DFT results

At the HSE06 at r2SCAN's lattice level, Ge on Si's site next to Mg on Si's site in β-Si3N4 (P63/m) (charge -1, Cs symmetry) shows a mean distance from Mg to 4 N neighbours (for the defect's Mg) of 1.941 Å.